{"formula": "Sb₂SeTe₂", "sg": "#166", "case": "atomically thin sheet, 2 layers", "xc": "PBE+D3(BJ)", "avg. NN distance rNN [angstrom]": 2.950, "vertical height h between the lowest and highest atoms [angstrom]": 17.23, "mean interlayer distance [angstrom]": 10.15}
{"formula": "LaYZr₂O₇", "sg": "#74", "xc": "SevenNet-0+D3(BJ) (machine-learned potential)", "θD from the mean sound velocity [K]": 512.9}